1. orthorhombic Pca2_1 Hf0.5Zr0.5O2:Sc (6.25% of cation sites) with compensating vacancies on 1.56% and additional uncompensated vacancies on 1.56% of the O sites, zero stress, single Hf15Zr15Sc2O62 SQS cell, homogeneous polarization switching with polar and spacer layers interchanged: DFT (LDA) (remark: not checked against measurements) energy of the reversed state relative to the start, with the dopants left in place 18.9 meV per formula unit, spontaneous polarization (half the charge switched along c) 51.4 μC/cm²
2. Fe-substituted polar orthorhombic ZrO2 with Fe on 18.8% of cation sites and 4.69% of the O sites vacant to compensate it, 0 GPa, one Zr26Fe6O61 quasirandom supercell, spatially uniform +P to −P switching, tetragonal pathway: r2SCAN+rVV10 (remark: not checked against measurements; includes an atom's hop to another site; an electronic state is unsure) energy of the reversed state relative to the start, with the dopants left in place -25.6 meV per formula unit, spontaneous polarization (half the charge switched along c) 36.7 μC/cm²
3. wurtzite AlN with Cr on 50% of the cation sites, stress-free, one quasi-random Al24Cr24N48 cell, uniform polarization reversal through the layered hexagonal structure: DFT (LDA) (remark: not checked against measurements; a structure wasn't relaxed in its final electronic state; an electronic state is unsure; a structure has almost no gap, so the k-mesh may be too coarse) energy of the reversed state relative to the start, with the dopants left in place -10.4 meV per formula unit
4. polar orthorhombic (Pca21) ZrO2 with Gd on 3.12% of the cation sites and Ta on 3.12% of the cation sites, zero stress, single Zr30GdTaO64 SQS cell, homogeneous polarization switching with polar and spacer layers interchanged: DFT-r2SCAN (remark: not checked against measurements) energy of the reversed state relative to the start, with the dopants left in place 0.2 meV per formula unit, spontaneous polarization (half the charge switched along c) 51.1 μC/cm²
5. wurtzite Al0.67Sc0.33N with Mg on 12.5% of the cation sites and compensating vacancies on 4.17% of the N sites, stress-free, one quasi-random Al26Sc16Mg6N46 cell, uniform polarization reversal through the layered hexagonal structure: r2SCAN+rVV10 (remark: not checked against measurements) energy of the reversed state relative to the start, with the dopants left in place 13.7 meV per formula unit
6. Pca2₁ Hf0.25Zr0.75O2 with an uncompensated oxygen-vacancy concentration of 3.12% of the O sublattice, zero stress, single Zr24Hf8O62 SQS cell, homogeneous polarization switching with polar and spacer layers interchanged: DFT-PBEsol (remark: not checked against measurements; an electronic state is unsure) energy of the reversed state relative to the start, with the dopants left in place 12.9 meV per formula unit
7. orthorhombic Pca2_1 Hf0.5Zr0.5O2:Sc (6.25% of cation sites) with compensating vacancies on 1.56% and additional uncompensated vacancies on 3.12% of the O sites, zero stress, single Hf15Zr15Sc2O61 SQS cell, homogeneous polarization switching with polar and spacer layers interchanged: DFT-PBEsol (remark: not checked against measurements) energy of the reversed state relative to the start, with the dopants left in place 20.5 meV per formula unit, spontaneous polarization (half the charge switched along c) 53.4 μC/cm²
8. Sr-substituted polar orthorhombic ZrO2 with Sr on 3.12% of cation sites and 1.56% of the O sites vacant to compensate it, biaxially strained (+1%) (001) film, single Zr31SrO63 SQS, coherent polarization reversal by exchange of the polar and nonpolar spacer layers: DFT-PBEsol (remark: not checked against measurements) energy of the reversed state relative to the start, with the dopants left in place 17.1 meV per formula unit, spontaneous polarization (half the charge switched along c) 46.1 μC/cm²
9. Pca2₁ ZrO2 with 6.25% Ti on the cation sites, Zr30Ti2O64 SQS (one configuration), (001) film strained biaxially by +1%, collective polarization reversal, o-t-o path: DFT-r2SCAN (remark: not checked against measurements; the tetragonal structure is distorted) energy of the reversed state relative to the start, with the dopants left in place 3.6 meV per formula unit, spontaneous polarization (half the charge switched along c) 43.5 μC/cm²
10. Pca2₁ Hf0.5Zr0.5O2 with 6.25% Sn on the cation sites, zero stress, single Hf15Zr15Sn2O64 SQS cell, homogeneous polarization switching with polar and spacer layers interchanged: DFT-r2SCAN (remark: not checked against measurements) energy of the reversed state relative to the start, with the dopants left in place 0.1 meV per formula unit, spontaneous polarization (half the charge switched along c) 49.5 μC/cm²
11. V,N-codoped polar orthorhombic Hf0.5Zr0.5O2 (Pca2₁) with V on 6.25% of cation sites and N on 3.12% of anion sites, zero stress, single Hf15Zr15V2O62N2 SQS cell, homogeneous polarization switching with polar and spacer layers interchanged: r2SCAN+rVV10 (remark: not checked against measurements) energy of the reversed state relative to the start, with the dopants left in place 18.3 meV per formula unit, spontaneous polarization (half the charge switched along c) 46.9 μC/cm²
12. orthorhombic Pca2_1 ZrO2 with La and Si on 6.25% and 3.12% of the cation sites and compensating V_O on 1.56% of the O sites, 0 GPa, one Zr29La2SiO63 quasirandom supercell, spatially uniform +P to −P switching, tetragonal pathway: r2SCAN+rVV10 (remark: not checked against measurements) energy of the reversed state relative to the start, with the dopants left in place 29.4 meV per formula unit, spontaneous polarization (half the charge switched along c) 39.9 μC/cm²
13. orthorhombic Pca2_1 HfO2 with Gd and Si on 6.25% and 3.12% of the cation sites and compensating V_O on 1.56% of the O sites, zero stress, single Hf29Gd2SiO63 SQS cell, homogeneous polarization switching with polar and spacer layers interchanged: DFT-PBEsol (remark: not checked against measurements; includes an atom's hop to another site) energy of the reversed state relative to the start, with the dopants left in place 19.8 meV per formula unit, spontaneous polarization (half the charge switched along c) 44.6 μC/cm²
14. Pca2₁ Hf0.5Zr0.5O2 with 6.25% Ge on the cation sites, biaxially strained (+1%) (111) film, single Hf15Zr15Ge2O64 SQS, coherent polarization reversal by exchange of the polar and nonpolar spacer layers: DFT (LDA) (remark: not checked against measurements) energy of the reversed state relative to the start, with the dopants left in place 0.3 meV per formula unit, spontaneous polarization (half the charge switched along c) 46.2 μC/cm²
15. Pca2₁ HfO2 with 6.25% Si on the cation sites, biaxially strained (+1%) (001) film, single Hf30Si2O64 SQS, coherent polarization reversal by exchange of the polar and nonpolar spacer layers: r2SCAN+rVV10 (remark: not checked against measurements; the polar phase is strongly distorted) energy of the reversed state relative to the start, with the dopants left in place 1.1 meV per formula unit, spontaneous polarization (half the charge switched along c) 35.2 μC/cm²
16. polar orthorhombic (Pca21) Hf0.5Zr0.5O2 with Ti on 6.25% of the cation sites, (001) film at -2% biaxial strain, one quasi-random Hf15Zr15Ti2O64 cell, uniform polarization reversal through the tetragonal structure: DFT-r2SCAN (remark: not checked against measurements) energy of the reversed state relative to the start, with the dopants left in place 2.7 meV per formula unit, spontaneous polarization (half the charge switched along c) 59.4 μC/cm²
17. Pca2₁ Hf0.75Zr0.25O2 with an uncompensated oxygen-vacancy concentration of 1.56% of the O sublattice, zero stress, single Hf24Zr8O63 SQS cell, homogeneous polarization switching with polar and spacer layers interchanged: DFT-r2SCAN (remark: not checked against measurements) energy of the reversed state relative to the start, with the dopants left in place 8.1 meV per formula unit, spontaneous polarization (half the charge switched along c) 52.2 μC/cm²
18. Mg-substituted polar orthorhombic HfO2 with Mg on 6.25% of cation sites and 3.12% of the O sites vacant to compensate it, zero stress, single Hf30Mg2O62 SQS cell, homogeneous polarization switching with polar and spacer layers interchanged: DFT-PBEsol (remark: not checked against measurements) energy of the reversed state relative to the start, with the dopants left in place 36.2 meV per formula unit, spontaneous polarization (half the charge switched along c) 46.7 μC/cm²
19. Pca2₁ ZrO2 with 12.5% Ti on the cation sites, zero stress, single Zr28Ti4O64 SQS cell, homogeneous polarization switching with polar and spacer layers interchanged: DFT-PBEsol (remark: not checked against measurements) energy of the reversed state relative to the start, with the dopants left in place -0.4 meV per formula unit, spontaneous polarization (half the charge switched along c) 52.3 μC/cm²
20. Gd-substituted polar orthorhombic HfO2 with Gd on 6.25% of cation sites and 1.56% of the O sites vacant to compensate it, zero stress, single Hf30Gd2O63 SQS cell, homogeneous polarization switching with polar and spacer layers interchanged: r2SCAN+rVV10 (remark: not checked against measurements) energy of the reversed state relative to the start, with the dopants left in place 18.8 meV per formula unit, spontaneous polarization (half the charge switched along c) 49.4 μC/cm²
21. polar orthorhombic (Pca21) Hf0.5Zr0.5O2 with Ce on 6.25% of the cation sites, (001) film at +2% biaxial strain, one quasi-random Hf15Zr15Ce2O64 cell, uniform polarization reversal with the polar and spacer layers swapping roles: r2SCAN+rVV10 (remark: not checked against measurements) energy of the reversed state relative to the start, with the dopants left in place -0.2 meV per formula unit, spontaneous polarization (half the charge switched along c) 43.7 μC/cm²
22. polar orthorhombic (Pca21) Hf0.5Zr0.5O2 with Sc on 12.5% of the cation sites and Nb on 12.5% of the cation sites, zero stress, single Hf12Zr12Sc4Nb4O64 SQS cell, homogeneous polarization switching with polar and spacer layers interchanged: DFT-PBEsol (remark: not checked against measurements) energy of the reversed state relative to the start, with the dopants left in place 2.0 meV per formula unit, spontaneous polarization (half the charge switched along c) 55.3 μC/cm²
23. Ca-substituted polar orthorhombic HfO2 with Ca on 3.12% of cation sites and 1.56% of the O sites vacant to compensate it, biaxially strained (+2%) (001) film, single Hf31CaO63 SQS, coherent polarization reversal by exchange of the polar and nonpolar spacer layers: r2SCAN+rVV10 (remark: not checked against measurements) energy of the reversed state relative to the start, with the dopants left in place 10.3 meV per formula unit, spontaneous polarization (half the charge switched along c) 43.3 μC/cm²
24. Sc-substituted polar orthorhombic ZrO2 with Sc on 6.25% of cation sites and 1.56% of the O sites vacant to compensate it, (001)-oriented film at -2% epitaxial strain, biaxial, one Zr30Sc2O63 special quasirandom structure, uniform switching through the Pbcm phase, oxygen ions passing through the cation planes: r2SCAN+rVV10 (remark: not checked against measurements) energy of the reversed state relative to the start, with the dopants left in place 1.4 meV per formula unit, spontaneous polarization (half the charge switched along c) 65.1 μC/cm²
25. Zr-doped o-HfO2 (Pca2₁) at 75% of the cation sites, with the dopants layered in successive adjacent cation planes perpendicular to b, polar–spacer layer exchange pathway, uniform ferroelectric switching in a Zr24Hf8O64 supercell at zero stress: DFT (LDA) (remark: not checked against measurements) energy of the reversed state relative to the start, with the dopants left in place 0.0 meV per formula unit, spontaneous polarization (half the charge switched along c) 56.6 μC/cm²
26. orthorhombic Pca2_1 Hf0.5Zr0.5O2 with Gd and Sc on 3.12% and 3.12% of the cation sites and compensating V_O on 1.56% of the O sites, zero stress, single Hf15Zr15GdScO63 SQS cell, homogeneous polarization switching with polar and spacer layers interchanged: DFT-PBEsol (remark: not checked against measurements) energy of the reversed state relative to the start, with the dopants left in place 11.6 meV per formula unit, spontaneous polarization (half the charge switched along c) 49.2 μC/cm²
27. polar orthorhombic (Pca21) HfO2 with Al on 3.12% of the cation sites, Sc on 3.12% of the cation sites and compensating vacancies on 1.56% of the O sites, stress-free, one quasi-random Hf30AlScO63 cell, uniform polarization reversal with the polar and spacer layers swapping roles: DFT (LDA) (remark: not checked against measurements) energy of the reversed state relative to the start, with the dopants left in place 9.6 meV per formula unit, spontaneous polarization (half the charge switched along c) 52.9 μC/cm²
28. Fe-substituted polar orthorhombic HfO2 with Fe on 6.25% of cation sites and 1.56% of the O sites vacant to compensate it, zero stress, single Hf30Fe2O63 SQS cell, homogeneous polarization switching with polar and spacer layers interchanged: DFT (LDA) (remark: not checked against measurements) energy of the reversed state relative to the start, with the dopants left in place 13.4 meV per formula unit, spontaneous polarization (half the charge switched along c) 52.8 μC/cm²
29. Pca2₁ HfO2 with 6.25% Ce on the cation sites, biaxially strained (+2%) (111) film, single Hf30Ce2O64 SQS, coherent polarization reversal by exchange of the polar and nonpolar spacer layers: DFT-PBEsol (remark: not checked against measurements) energy of the reversed state relative to the start, with the dopants left in place 0.0 meV per formula unit, spontaneous polarization (half the charge switched along c) 47.0 μC/cm²
30. polar orthorhombic (Pca21) HfO2 with Lu on 3.12% of the cation sites and Nb on 3.12% of the cation sites, stress-free, one quasi-random Hf30LuNbO64 cell, uniform polarization reversal with the polar and spacer layers swapping roles: DFT (LDA) (remark: not checked against measurements) energy of the reversed state relative to the start, with the dopants left in place 0.2 meV per formula unit, spontaneous polarization (half the charge switched along c) 56.9 μC/cm²
31. polar orthorhombic (Pca21) HfO2 with Zr on 50% of the cation sites, with the dopants filling adjacent cation planes in turn, normal to the polar phase's c axis, stress-free, Hf16Zr16O64 cell, uniform polarization reversal with the polar and spacer layers swapping roles: r2SCAN+rVV10 (remark: not checked against measurements) energy of the reversed state relative to the start, with the dopants left in place 0.0 meV per formula unit, spontaneous polarization (half the charge switched along c) 53.7 μC/cm²
32. polar orthorhombic (Pca21) ZrO2 with Sc on 6.25% of the cation sites and Nb on 6.25% of the cation sites, zero stress, single Zr28Sc2Nb2O64 SQS cell, homogeneous polarization switching with polar and spacer layers interchanged: DFT-r2SCAN (remark: not checked against measurements) energy of the reversed state relative to the start, with the dopants left in place 1.4 meV per formula unit, spontaneous polarization (half the charge switched along c) 51.8 μC/cm²